| formula | symmetry | system | method | remark | electron affinity χ [eV] |
|---|---|---|---|---|---|
| monoclinic Cu$_2$HgGeSTe$_3$ | Cm, #8 | (010) slab, 8.5 Å film | DFT (r2SCAN) | - | 4.2 |
| trigonal MnS$_2$O$_6$F$_2$ (manganese(II) fluorosulfate) | P$\bar{3}$, #147 | 2D form, 1 layer | r2SCAN+D3(BJ) | - | 2.3 |
| tetragonal K$_2$NaTiOF$_5$ | I4mm, #107 | (100) slab, 5.9 Å film | HSE12s | - | 1.5 |
| tetragonal LaRhAsF | P4/nmm, #129 | (101) slab, 7.3 Å film | r2SCAN+SOC | - | 2.8 |
| CuSbTe | Pnma | (100) surface, 12.8 Å film | HSEsol | - | 3.9 |
| tetragonal CuAlSe$_2$ (copper aluminum diselenide) | P4$_2$/m, #84 | (101) slab, 16.7 Å film | DFT (PBEsol) | - | 3.8 |
| tetragonal GeSi$_2$ | I4$_1$/amd, #141 | (110) slab, 9.6 Å film, hydrogen-capped | DFT (r2SCAN) | - | 3.6 |
| orthorhombic Ba$_4$P$_2$O | Cmce, #64 | (110) slab, 6.5 Å film | DFT (r2SCAN) | - | 1.5 |
| rhombohedral RbBrF$_6$ (rubidium hexafluorobromate) | R$\bar{3}$m, #166 | (11$\bar{2}$0) slab, 7.8 Å film | TASK | - | 3.5 |
| KHBr2 | P63/mmc | (11-20) surface, 12.8 Å film | DFT (r2SCAN) | - | 1.4 |
| In2SeS | P63mc | sheet, 2 layers | PBEsol+D3(BJ) | - | 4.6 |
| monoclinic Cd$_2$OS | Cm, #8 | (010) slab, 3.9 Å film | HISS | - | 3.6 |
| orthorhombic KPdH | Cmcm, #63 | (100) slab, 5.4 Å film | vdW-DF2 | - | 2.6 |
| Ca2Ru3O8 | C2/m | (110) surface, 9.9 Å film | hybrid DFT (HSE06) | doubtful | 3.9 |
| Sr2AsCl | R-3m | (11-20) surface, 6.7 Å film | DFT (PBEsol) | - | 3.0 |
| orthorhombic Ga$_3$NP$_2$ | Imm2, #44 | (010) slab, 16.4 Å film | DFT (r2SCAN) | - | 4.8 |
| MgAuP | P3m1 | (11-20) surface, 10.3 Å film | HISS+SOC | doubtful: this k-mesh is coarse for a metal | 4.7 |
| K2ThAu2Te4 | C2/m | (100) surface, 8.1 Å film | HSEsol | - | 3.7 |
| CdZnSSe | Pmn21 | (110) surface, 14.0 Å film | r2SCAN+SOC | - | 4.1 |
| orthorhombic CaMg$_2$S$_3$ | Immm, #71 | (010) slab, 10.8 Å film | SCAN+rVV10 | - | 1.8 |
| CdZn3Se2Te2 | P3m1 | (11-20) surface, 8.4 Å film | hybrid DFT (HSE06) | - | 3.5 |
| Ga3AlN2P2 | R3m | (11-20) surface, 5.3 Å film | DFT (r2SCAN) | - | 4.4 |
| orthorhombic CrAlSe$_3$ | Cmc2$_1$, #36 | 2D form, 1 layer | rVV10 | - | 5.0 |
| tetragonal Pb$_2$SeTe | I4$_1$/amd, #141 | (100) slab, 9.4 Å film | BLYP | - | 3.5 |